Simulation summary

crystal & space group & system & method & remark & result \\
\hline
monoclinic HfO$_{2}$ & P2$_{1}$/c, monoclinic & ($\mathrm{Ba_{Hf}}$ + $\mathrm{Ba_{Hf}}$) complex, charge -1, spin 1/2, about C1 symmetry, nucleus: Ba with 9 O at 2.35 to 3.32 Å, part of the defect, 2.57 Å from the atom with the most spin & HSE06 & this charge is never the stable one; the isotropic part lacks core polarization & isotropic ¹³⁷Ba hyperfine coupling a -9.66 MHz; anisotropic ¹³⁷Ba hyperfine parameter b (A∥ = a + 2b) 0.18 MHz \\
Nb & Im-3m & randomly placed interstitial F atoms, 6.0 per 100 lattice sites & PBEsol & - & g(E$_{F}$), electronic density of states per atom at the Fermi level 1.1 states/(eV atom) \\
sapphire (Al$_{2}$O$_{3}$) & - & ($\mathrm{Ca_{Al}}$ + $\mathrm{H_{i}}$) complex, spin-1/2 center with charge +1 and roughly C1 symmetry & DD-PBE0 on HSE06 geometries & - & spin population summed over all Al atoms -0.02 electrons; spin population summed over all Ca atoms 0.01 electrons; spin population summed over all H atoms 0.00 electrons; spin population summed over all O atoms 1.00 electrons \\
aqueous cleavage of the Si-Si bond of Si(OH)3-SiH2PH2 (a cluster model of phosphorus-doped silicon) by F⁻ & - & 1 M etchant, 3 more waters treated explicitly, associative channel & ωB97M-V/C-PCM//B3LYP-D4 & this method missed its lab check & ΔG(separated reactants → reactant complex) at 25 °C 2.4 kJ mol⁻¹; G$_{rel}$ of the 1st TS (forming Si–F bond, 25 °C, zero at separated reactants) 32.7 kJ mol⁻¹; ΔG of the adduct intermediate with respect to the separate reactants at 25 °C 17.8 kJ mol⁻¹; ΔG(separated reactants → TS2) at 25 °C (H transfer with Si–Si bond breaking) 33.3 kJ mol⁻¹; Gibbs free energy of the product complex relative to the separated reactants at 25 °C -85.9 kJ mol⁻¹ \\